Computed values

At the dielectric-dependent range-separated hybrid r2SCAN level, F on Se's site in free-standing monolayer 2H-WSe2 shows a highest stable charge state of 1 e and a minimum stable defect charge q_min of -1 e. At the DD-RSH-CAM level, Re on Mo's site in 2H-MoSe2 (space group P63/mmc) shows a maximum stable charge state of 1 e. According to r2SCAN with HSE06 band edges, substitutional vanadium in Si (remark: this method missed its lab check) has a maximum stable charge state of 0.00 e and a lowest stable charge state q of -1 e. At the hybrid DFT (HSE06) level, a Zn atom occupying a Ga lattice site in α-Ga₂O₃ (space group R-3c) (remark: not checked against measurements) shows a maximum stable charge state of 1 e and a lowest stable charge state q of -1 e. At the DD-RSH-CAM level, an I atom occupying a Te lattice site in alpha-GeTe (space group R3m) (remark: a further charge may be stable; this method missed its lab check) shows a maximum stable charge state of 1 e and a lowest stable charge state q of 0.00 e. According to DD-RSH-CAM, a C atom occupying a Ce lattice site in ceria (CeO₂) (remark: a further charge may be stable) has a maximum stable charge state of 4 e. At the dielectric-dependent range-separated hybrid r2SCAN level, Ti on an outer site of S in free-standing monolayer TiS3 shows a highest stable charge state of 2 e and a minimum stable defect charge q_min of -1 e. According to hybrid DFT (HSE06), W at an interstitial site in zinc-blende Ge₀.₅Si₀.₅ (remark: a lower state may be missing; a charge may not be stable; a further charge may be stable; this method missed its lab check) has a maximum stable charge state of 1 e. At the hybrid DFT (HSE06) level, Mg on B's site in cubic BAs (space group F-43m) (remark: a further charge may be stable; not checked against measurements) shows a maximum stable charge state of 0.00 e and a lowest stable charge state q of -1 e. At the r2SCAN+rVV10 with HSE06 band edges level, Si on Se's site in monoclinic As2Se3 (space group P21/c) (on the 4e site with 2 As neighbours at a mean 2.43 Å) shows a maximum stable charge state of 2 e and a lowest stable charge state q of -2 e. According to hybrid DFT (HSE06), Mo at an interstitial site in As1 Ga1 (remark: a lower state may be missing; this method missed its lab check) has a maximum stable charge state of 2 e and a lowest stable charge state q of 0.00 e. At the r2SCAN with HSE06 band edges level, a Ta atom occupying a Hf lattice site in ordered Hf₀.₅Zr₀.₅O₂ (space group Cmmm) (remark: a further charge may be stable; this method missed its lab check) shows a maximum stable charge state of 1 e. At the r2SCAN with HSE06 band edges level, a Pt atom occupying a Si lattice site in 4H-SiC (space group P6₃mc) (site 2b, first coordination shell 4 × C, average site–C distance 1.89 Å) shows a maximum stable charge state of 2 e and a lowest stable charge state q of -2 e. According to hybrid DFT (HSE06), C on Dy's site in Dy2O3 (space group Ia-3) (on the 24d site with 6 O neighbours at a mean 2.28 Å) (remark: a further charge may be stable; this method missed its lab check) has a maximum stable charge state of 1 e and a lowest stable charge state q of -3 e. At the hybrid DFT (HSE06) level, a Si atom occupying an O lattice site in O1 Zn1 (remark: a further charge may be stable) shows a maximum stable charge state of 4 e and a lowest stable charge state q of 0.00 e. At the r2SCAN+rVV10 with HSE06 band edges level, a Pb atom occupying an In lattice site in In1 P1 (remark: a further charge may be stable; this method missed its lab check) shows a maximum stable charge state of 1 e and a lowest stable charge state q of 0.00 e.